{"formula": "CaO6SrZr2", "sg": "Imm2", "case": "at a pressure of 20 GPa", "xc": "rigid-ion Morse (force field)", "volume [Å³ per atom]": 12.4}
{"formula": "CoOPbS", "sg": "Cmcm", "xc": "RPBE", "net magnetic moment [μB per atom]": 0.75}
{"formula": "tetragonal O2Zr", "case": "ε_[110] = -2%, uniaxial", "xc": "GW (G₀W₀@PBE)", "computed smallest direct gap [eV]": 5.564, "measured": "O2Zr (tetragonal, P42/nmc): smallest direct gap = 5.87 eV (film, nanostructure, 5 nm layers in Al2O3 nanolaminate, Al2O3 absorption subtracted, optical transmission and reflection)"}
{"formula": "wolframite-type MnMoO4", "sg": "P2/c", "xc": "PBE+U", "lattice constant a [Å]": 4.850, "lattice constant b [Å]": 5.836, "lattice constant c [Å]": 5.041, "β of the conventional cell [°]": 91.10}
{"formula": "IIn2P", "sg": "P-6m2", "xc": "r²SCAN", "remark": "doubtful: it includes the strain energy of another functional's geometry", "formation energy [eV per atom]": -0.20}
{"formula": "CV2", "sg": "P-3m1", "xc": "GGA-PBEsol", "lowest optical phonon at the zone centre (negative if imaginary) [cm⁻¹]": 226.0}
{"formula": "Br8PTa", "sg": "P2/m", "xc": "LDA", "remark": "doubtful: the gap is so narrow that the bands may be inverted", "hole mass (harmonic mean over directions) [m_e]": 1.146}
{"formula": "NV", "sg": "P63/mmc", "case": "(0001)-plane biaxial strain: +1%, cell clamped out of plane", "xc": "GGA-PBEsol", "mean distance to the nearest neighbour [Å]": 2.046, "shortest distance from V to its first shell of neighbours [Å]": 2.046, "longest distance from V to its first shell of neighbours [Å]": 2.046}
{"formula": "MoSSe", "sg": "P63mc", "case": "(0001)-plane biaxial strain: +2.4%, cell clamped out of plane", "xc": "MACE-MPA-0+D3(BJ) (machine-learned potential)", "lowest optical phonon at the zone centre (negative if imaginary) [cm⁻¹]": 15.69}
{"formula": "LaF3", "sg": "Pnma", "case": "+0.5% uniaxial strain along [100]", "xc": "PET-OMat-S (machine-learned potential)", "remark": "without LO-TO splitting", "highest zone-center phonon frequency [cm⁻¹]": 434}
{"formula": "MoS2Se6W3", "sg": "P3m1", "case": "ε_[1-100] = -2%, uniaxial", "xc": "PBE+D3(BJ)", "lattice constant a [Å]": 3.202, "lattice constant c [Å]": 25.29, "density [g/cm³]": 8.665, "mean distance to the nearest neighbour [Å]": 2.478, "shortest distance from W to its first shell of neighbours [Å]": 2.404, "longest distance from W to its first shell of neighbours [Å]": 2.538}
{"formula": "AlGa6Sb7", "sg": "Imm2", "case": "(001)-plane biaxial strain: +1%, cell clamped out of plane", "xc": "r²SCAN", "mean distance to the nearest neighbour [Å]": 2.674, "shortest distance from Sb to its first shell of neighbours [Å]": 2.672, "longest distance from Sb to its first shell of neighbours [Å]": 2.692}